First-principles data

formula, space group, case, method, remark, result
BaZnSn3, "I4mm, tetragonal", -, PBEsol, -, "near-Fermi-level density of states (DOS, window half-width ≈ 0.2 eV) 0.351 states/eV per atom"
ScV2, "P6/mmm, hexagonal", +1% (0001) biaxial strain, rSCAN, -, "near-Fermi-level density of states (DOS, window half-width ≈ 0.2 eV) 0.813 states/eV per atom; average Fermi velocity 3.199 10⁵ m/s; E(ε) − E(0) 2.688 meV/atom; mean in-plane stress (negative in compression) 2.676 GPa"
HfPdNi2Si4, "Pm, monoclinic", -, r2SCAN, doubtful: it relaxed to a cell whose proportions differ from the given one's by over 8%, "near-Fermi-level density of states (DOS, window half-width ≈ 0.2 eV) 0.381 states/eV per atom"
W6TeS3, "Amm2, orthorhombic", -, mBEEF, -, "near-Fermi-level density of states (DOS, window half-width ≈ 0.2 eV) 0.685 states/eV per atom"
Cr8Ru, "I4/mmm, tetragonal", "biaxially strained by +3% in the (001) plane, cell otherwise fixed", r2SCAN, -, "near-Fermi-level density of states (DOS, window half-width ≈ 0.2 eV) 0.942 states/eV per atom; E(ε) − E(0) 41.76 meV/atom; mean in-plane stress (negative in compression) 17.80 GPa"
NbSnPtTe6, "R3, rhombohedral", -1% (0001) biaxial strain, HSE06, -, "near-Fermi-level density of states (DOS, window half-width ≈ 0.2 eV) 0.401 states/eV per atom"
Mn4GaIn, Cmmm, -, r2SCAN, -, "near-Fermi-level density of states (DOS, window half-width ≈ 0.2 eV) 0.987 states/eV per atom"
NbMoIr2Co4, Cmmm, -, OFR2, -, "near-Fermi-level density of states (DOS, window half-width ≈ 0.2 eV) 0.662 states/eV per atom; spin polarisation in the vicinity of the Fermi level 10.02 %; maximum site-projected spin moment 0.459 μB"
ZrPtSe2Te2, "P-3m1, trigonal", -, rev-vdW-DF2, -, "near-Fermi-level density of states (DOS, window half-width ≈ 0.2 eV) 0.247 states/eV per atom"
A15 V3Sn, -, uniaxially strained by -2.4% along [111], BEEF-vdW, -, "near-Fermi-level density of states (DOS, window half-width ≈ 0.2 eV) 1.548 states/eV per atom; E(ε) − E(0) -0.130 meV/atom; σ (uniaxial, tension positive) -0.658 GPa"
Ce2O2Cl5, Cmmm, -, HSE03, -, "near-Fermi-level density of states (DOS, window half-width ≈ 0.2 eV) 0.539 states/eV per atom"
GaBiSe2Te, "P3m1, trigonal", "biaxially strained by +1.6% in the (0001) plane, cell otherwise fixed", mBEEF, -, "near-Fermi-level density of states (DOS, window half-width ≈ 0.2 eV) 0.038 states/eV per atom"